According to r2SCAN+rVV10, a neutral Te vacancy in Nd5BiTe4 (Immm) (remark: 4f moments left out) has a vacancy-induced change in total magnetic moment of 0.00 Bohr magnetons.
According to r2SCAN, a neutral O vacancy in Ba3MgNb2O9 (P-3m1) has a vacancy-induced change in total magnetic moment of 0.00 Bohr magnetons.
According to r2SCAN, a neutral Cd vacancy in CaCd2P2 (P-3m1) has a vacancy-induced change in total magnetic moment of 0.00 Bohr magnetons.
According to r2SCAN+U, neutral V_{O} in CaNiO6Si2 clinopyroxene has a vacancy-induced change in total magnetic moment of 0.00 Bohr magnetons.
According to r2SCAN, neutral V_{O} in trigonal BiO6RuTi (P312, No. 149) has a vacancy-induced change in total magnetic moment of 2 Bohr magnetons.
At the r2SCAN level, neutral V_{Sr} in rhombohedral P2SrZr (R-3m, No. 166) shows a vacancy-induced change in total magnetic moment of 0.00 Bohr magnetons.
At the r2SCAN level, neutral V_{Sr} in orthorhombic NiRhSr2 (Amm2, No. 38) shows a vacancy-induced change in total magnetic moment of 0.07 Bohr magnetons.
At the r2SCAN level, neutral V_{O} in monoclinic GaInO3 (C2/m, No. 12) shows a vacancy-induced change in total magnetic moment of 0.00 Bohr magnetons.